Simulation summary

Formula  Symmetry  Functional  Orientationally averaged electronic relative permittivity εr,∞  Long-wavelength refractive index n∞ averaged over polarisation directions
In₂Y₄O₉  Cm  r²SCAN  4.324  2.079